Calculated properties

formula & space group & functional & result \\
\hline
Y4PdBi & P21/m & r²SCAN & nearest-neighbour bond length d(Y–Pd) 2.73 Å; nearest-neighbour bond length d(Y–Bi) 3.17 Å \\
Li4Mn5O10 & P-1 & r²SCAN+U shifted to the HSE06 gap & calculated absorption onset relative to the band gap 0.24 eV; energy at which direct absorption first reaches 10 per micrometre 3.45 eV; absorption coefficient at 589 nm from direct transitions 0.00 per μm; maximum theoretical PV efficiency for a 0.5-micrometer-thick absorber (direct absorption only) 5.6 % \\
Mg3Rh2Au & Cmmm & r²SCAN & Rh-4d N(EF) per eV per Rh atom 0.29; Au-5d N(EF) per eV per Au atom 0.028 \\
NaGaSn2F8 & P-1 & r²SCAN & effective hole mass along a direction tilted 10° from the c axis 0.64 mₑ; effective hole mass at 13 degrees from the direction perpendicular to the a–c plane 1.9 mₑ; hole mass 12° off the bc-plane normal 20 mₑ \\
LaY2InC & P4/mmm & r²SCAN & modulus of rigidity (G) 55.3 GPa; Young modulus 132 GPa; Poisson's ratio 0.19; density 5.73 g/cc; inverse volume compressibility 71.7 GPa; universal anisotropy index A^U 0.11 \\
Li2AgUCl8 & P-1 & r²SCAN+U & electron effective mass along a direction 18° from the reciprocal axis c* 7.8 mₑ; electron effective mass me* at 8° to [1−10] 33 mₑ \\
Cs2LiLuBi2 & Ibam & r²SCAN+rVV10 & electron effective mass me* along the c direction 0.38 mₑ; conduction-band effective mass along a 0.63 mₑ; electron effective mass along the b axis 1.1 mₑ \\
HfRh4Zn3 & R-3m & r²SCAN & average interband ε₂ between 800 and 2500 nm 26 \\